DFT (PBEsol) gives WNbSi4 (100) in C2/m, #12 (12.0 Å thin film) an E_surf of 2.4 J/m2.

MEAM (force field) predicts that Cu4Co (100) in C2/m, #12 (3.6 Å thin film) has an E_surf of 1.5 J/m2.

PET-OMAD-S (machine-learned potential) predicts that the (001) surface of ScAlO3 perovskite in Pnma (9.9 Å film) has an E_surf of 1.8 J/m2.

DFT (PBEsol) predicts that rock-salt yttrium(III) nitride (001) (12.1 Å thin film) has an E_surf of 1.1 J/m2.

DFT (PBEsol) predicts that ZrCo2Si2 (100) in I4/mmm, #139 (7.4 Å thin film) has an E_surf of 2.9 J/m2.

DFT (PBE) gives CrB-type nickel monoboride (001) (7.5 Å thin film) an E_surf of 2.5 J/m2.

DFT (PBE) gives the (100) surface of InGa2N3 in Cmc21 (15.0 Å film) an E_surf of 1.5 J/m2.

r2SCAN+rVV10 gives CuAu-type BiNa (101) (16.9 Å thin film) (remark: doubtful: it includes the strain energy of another functional's geometry) an E_surf of 0.4 J/m2.

rSCAN gives the (11-20) surface of GeSiCSn in R3m (7.5 Å film) (remark: doubtful: it includes the strain energy of another functional's geometry) an E_surf of 1.2 J/m2.

PBE+D3(BJ) gives B2 LaMg (110) (16.8 Å thin film) (remark: doubtful: it includes the strain energy of another functional's geometry) an E_surf of 1.0 J/m2.

DFT-LDA gives zinc silicon nitride (11-20) in P3m1, #156 (7.6 Å thin film) an E_surf of 1.6 J/m2.

DFT (PBEsol) predicts that monoclinic tungsten diphosphide (100) (14.8 Å thin film) has an E_surf of 1.8 J/m2.

PET-OMat-S (machine-learned potential) predicts that GaTiSb (100) in Fdd2, #43 (3.9 Å thin film) has an E_surf of 1.0 J/m2.

DFT (PBE) gives ordered Ga0.8Al0.2As (100) in Imm2, #44 (8.1 Å thin film) (remark: doubtful: it includes the strain energy of another functional's geometry) an E_surf of 0.6 J/m2.

SevenNet-0 (machine-learned potential) gives the (100) surface of SiO2 in P21 (13.1 Å film) an E_surf of 1.7 J/m2. As measured, SiO2 (amorphous) has a mean surface energy of 0.259 J/m² (296 K, heat of solution).

DFT (r2SCAN) predicts that Al5Cu2Ni3 (110) in P4/mmm, #123 (6.2 Å thin film) (remark: doubtful: it includes the strain energy of another functional's geometry) has an E_surf of 1.6 J/m2.